Computed values

Compound & Symmetry & System & Theory & Remark & Result \\
\hline
Pmn21-HfO2 (polar orthorhombic) as a freestanding (100) slab 12 cation layers thick & - & indexed on a 3.4 × 5.1 × 3.8 Å cell, bare & LDA on r2SCAN+rVV10 geometries & not checked against measurements & specific surface energy (mean of both faces) 2.07 J m-2; ΔE vs. bulk monoclinic (P21/c) 519.5 meV per cation; total energy of the corresponding bulk phase relative to the bulk m-phase (P21/c) 101.0 meV per cation; magnitude of the vacuum-level step across the film 0.01 eV \\
isolated slab with 6 metal-atom layers built from bulk P42/nmc ZrO2 in the (110) orientation & - & indexed on a 3.6 × 3.6 × 5.2 Å cell, at +3% biaxial strain, bare, held to its symmetry & LDA on r2SCAN+rVV10 geometries & not checked against measurements; keeps its phase only while its symmetry is held & specific surface energy (mean of both faces, relative to the equally strained crystal) 2.29 J m-2; formation energy from unstrained monoclinic (P21/c) bulk 853.7 meV per cation; magnitude of the vacuum-level step across the film 0.01 eV \\
isolated slab with 5 metal-atom layers built from bulk ferroelectric Pca21 Hf0.5Zr0.5O2 in the (111) orientation & - & polar axis c, Hf and Zr in alternate planes, with 2 H2O taken up on each face and 1 × (H⁺ taken off on the positive face and H⁺ added on the negative face) per 45 Å² cell & r2SCAN+rVV10 & not checked against measurements & specific surface energy (mean of both faces, relative to the crystal and free H2O at 0 K) 0.47 J m-2; total energy referenced to the bulk monoclinic (P21/c) crystal and isolated H2O molecules at T = 0 K 170.7 meV per cation; total energy of the corresponding bulk phase relative to the bulk m-phase (P21/c) 38.7 meV per cation; ΔE_ads per cell for H2O on the clean film (negative for exothermic adsorption) -6.779 eV \\
Si2Zr (011) & Cmcm & outer planes as cut: Zr/Si2/Zr/Si at depths of 0.0/0.5/1.0/1.2 Å, axes: 3.7 × 14.8 × 3.7 Å & RPBE//rev-vdW-DF2 & not checked against measurements & specific surface energy (at mid-range chemical potentials) 1.58 J m-2 \\
(10-10)-cut slab of B4 (wurtzite, P63mc) AlN with 6 cationic layers and vacuum on both sides & - & at +2% biaxial strain, bare & HSE06 on r2SCAN+rVV10 geometries & not checked against measurements & specific surface energy (mean of both faces, relative to the equally strained crystal) 2.06 J m-2; energy relative to the bulk wurtzite (P63mc) phase without strain 364.8 meV per cation; energy of the equally strained crystal that it was cut from relative to the bulk wurtzite (P63mc) phase without strain 21.0 meV per cation; magnitude of the vacuum-level step across the film 0.00 eV \\
unsupported ultrathin film of alpha-phase Ga2O3 (corundum, R-3c) consisting of 8 cation layers parallel to (01-12) & - & indexed on a 5.0 × 5.0 × 13.4 Å cell, with 1 H2O taken up on each face per 27 Å² cell & r2SCAN on r2SCAN+rVV10 geometries & the same calculation in r2SCAN+rVV10 missed its lab check & specific surface energy (mean of both faces, relative to the crystal and free H2O at 0 K) 0.67 J m-2; ΔE per adsorbed H2O with respect to the clean film (negative when adsorption is favored) -1.436 eV \\
(10-10)-cut slab of B4 (wurtzite, P63mc) GaN with 6 cationic layers and vacuum on both sides & - & 2×1 cell, with 2 HF taken up on each face per 33 Å² cell & PBEsol on r2SCAN+rVV10 geometries & not checked against measurements & specific surface energy (mean of both faces, relative to the crystal and free HF at 0 K) -0.70 J m-2; energy relative to bulk wurtzite (P63mc) and isolated HF at 0 K -120.6 meV per cation; ΔE per adsorbed HF with respect to the clean film (negative when adsorption is favored) -2.550 eV \\
Cu & Fm-3m & (13 11 -1) face, unreconstructed, vicinal to (110) & DFT (PBEsol) & not checked against measurements & specific surface energy 1.93 J m-2 \\
free-standing brookite TiO2(210) slab with 3 cation layers & - & indexed on a 9.2 × 5.4 × 5.1 Å cell, bare & LDA on r2SCAN+rVV10 geometries & not checked against measurements & specific surface energy (mean of both faces) 0.94 J m-2; magnitude of the vacuum-level step across the film 0.00 eV \\
a free-standing (10-10) film of 12 cation layers cut from α (corundum, R-3c) Al2O3 & - & indexed on a 4.8 × 4.8 × 13.0 Å cell, with 3 × (O replaced by NH) on each face per 62 Å² cell & r2SCAN on r2SCAN+rVV10 geometries & not checked against measurements & specific surface energy (mean of both faces, relative to the crystal and free NH3 and H2O at 0 K) 2.87 J m-2; energy relative to the bulk α (corundum, R-3c) phase and free NH3 and H2O at 0 K 459.4 meV per cation; reaction energy relative to the bare film per O replaced by NH, with NH3 consumed and H2O released (negative if favorable) 0.601 eV \\